Simulation summary

DFT (r2SCAN) run on Fe₇Ni₃ [C2/m], (301̄) slab, slab: large finished: adsorption energy of O by r2SCAN = -1.246 eV
r2SCAN+rVV10 run on cubic N2O4 [Im-3] finished: shear modulus = 10 GPa, Young's modulus = 23 GPa
DFT (PBEsol) run on tetragonal Pt₂Si finished: net magnetic moment = 0.0 μB/atom
DFT (r2SCAN) run on Fe₇InN₂ [Fm3̄m], (111) slab finished: surface energy = 1.4 J/m2